| formula | symmetry | case | theory | remark | result |
|---|---|---|---|---|---|
| (010) monoclinic InSn$_4$Bi surface | C2/m | - | RPBE | perhaps lowered by a distortion | γ$_{surf}$ 0.18 J/m2 |
| (112) monoclinic Mg$_7$In$_4$ surface | C2/m | slab: large | the study of adsorption in BEEF-vdW (on RPBE's structures) | - | BEEF-vdW ensemble uncertainty in the Cl adsorption energy 0.25 eV |
| orthorhombic MgAl$_2$SiN$_4$ | Pmn2$_1$ | - | DD-RSH-CAM | - | theoretical E$_g$ (DD-RSH-CAM) 6.58 eV |
| rhombohedral KCrF$_6$ | R$\bar{3}$ | - | r²SCAN+U | the magnetic order is undecided | magnetic moment per atom 0.12 Bohr magnetons per atom |
| trigonal Co$_2$Al | P$\bar{3}$m1 | - | r2SCAN | - | energy cost of the most favourable interchange of two atoms of different species -0.03 eV |
| rhombohedral Pt$_{11}$GeS$_{24}$ | R$\bar{3}$ | - | rev-vdW-DF2 | - | magnetic moment per atom 0.00 Bohr magnetons per atom |
| triclinic Hg$_8$Zn$_3$CoSe$_{12}$ | P1 | - | r²SCAN+rVV10 | - | theoretical band gap 0.22 eV |
| Cu2GeTeS2 | Imm2 | (011) surface | r²SCAN+rVV10 | - | γ$_{surf}$ 0.53 J/m2 |